Computed values

## trigonal Sc₆RuP₂ (P31m), hafnium substituting for scandium (11-fold site), 1 out of 18
r2SCAN+SOC results
electronic DOS in a window of about ±0.4 eV centered on the Fermi energy: 0.858 states/eV per atom

## rhombohedral AgInSe₂ (R3m), (112̄0) surface plane, 6.5 Å thick film
r²SCAN results
surface energy σ: 0.28 J/m²

## monoclinic Mg₅VO₆ (C2/m)
r2SCAN+D3(BJ) results
maximum atom-resolved spin moment: 2.364 Bohr magnetons

## tetragonal NaMg₂AlSe₄ (I4̄2m), (1 0 0) surface plane, 15.7 Å thick film
HSE results
EA: 3.76 eV